Simulation summary

Cs1 Te4 Y1 (112) (P4/nbm, No. 125) | r2SCAN+rVV10 | surface energy per unit area 0.45 J/m²
boron monoselenide (BSe) (Cmc21, No. 36), (011) slab | r2SCAN+D4 | surface energy per unit area 0.41 J/m²
Br3 Sb1 Sr3 (001) (Pmma, No. 51) | DFT (r2SCAN) | surface energy per unit area 0.17 J/m²
Be1 Mg15 O16 (100) (F-43m, No. 216) | DFT (LDA) (remark: perhaps lowered by a distortion) | surface energy per unit area 0.60 J/m²
SiSe2 (I-42d), (110) surface | DFT (r2SCAN) | surface energy per unit area 0.54 J/m²
Ca1 Gd5 N8 Sm2 (110) (I4/mmm, No. 139) | DFT (r2SCAN) | surface energy per unit area 0.97 J/m²
half-Heusler TiCoSb (F-43m), (100) surface, no spin | DFT (r2SCAN) | surface energy per unit area 2.14 J/m²
As3 Ca1 Zn3 (0001) (P63mc, No. 186) | DFT (r2SCAN) | surface energy per unit area 0.40 J/m²
c-zirconium(IV) nitride (110) | DFT (r2SCAN) | surface energy per unit area 2.23 J/m²
Bi1 Lu1 Pt3 Sn2 Zr2 (100) (Imm2, No. 44) | DFT (r2SCAN) | surface energy per unit area 1.63 J/m²
Ba8 Ga3 (1-10) (P-1, No. 2) | DFT (PBEsol) (remark: perhaps lowered by a distortion) | surface energy per unit area 0.43 J/m²
LiSbS2 (Pnma), (013) surface | r2SCAN+D4 | surface energy per unit area 0.37 J/m²
As14 Au14 Ba13 (10-11) (P-3, No. 147) | DFT (r2SCAN) | surface energy per unit area 0.59 J/m²
Cu16 Pb1 Si7 Te32 Zn8 (001) (P-42m, No. 111) | DFT (r2SCAN) | surface energy per unit area 0.43 J/m²
Al1 Si1 Ta1 (010) (Fdd2, No. 43) | DFT (r2SCAN) | surface energy per unit area 2.21 J/m²
Cu3 P1 Te4 (001) (I-42m, No. 121) | r2SCAN+rVV10 | surface energy per unit area 0.49 J/m²